Calculations on an interstitial C defect in the near-interface region of a SiO<sub>2</sub>/4H-SiC(11-20) stack (2.2 Å into the amorphous SiO2 from interface 1, bonded to 1 O + 1 Si at charge +2, bonded to 1 O + 2 Si at charge -2) with HSE06 (remark: one site in one model; one charge is only metastable; includes a wider rearrangement of the stack; this method missed its lab check; includes rebonding) yield a vertical level above valence band of 4H-SiC (charge -1 to 0) of 1.74 eV, a relaxation energy after the vertical transition (charge -1 to 0) of 1.80 eV and a mass-weighted displacement ΔQ between the charge states (0/-1) of 6.3 amu^½ Å.